DFT results

At the PBEsol level, Pb2SnSeTe2 (space group P3m1, No. 156) shows an elastic constant C33 of 69.11 GPa, an elastic constant C44 of 47.43 GPa, a νH of 0.249, a longitudinal sound speed in the polycrystalline material of 3.337 km s⁻¹, an aggregate shear-wave velocity VS of 1.929 km s⁻¹ and a Debye characteristic temperature from elastic data of 203.2 K.
At the r²SCAN level, the Au-Ag-Sn compound Au3AgSn3 (space group R-3, No. 148) shows an elastic constant C33 of 101.3 GPa, an elastic constant C44 of 6.75 GPa, a νH of 0.419, a longitudinal sound speed in the polycrystalline material of 2.751 km s⁻¹, an aggregate shear-wave velocity VS of 1.029 km s⁻¹ and a Debye characteristic temperature from elastic data of 121.2 K.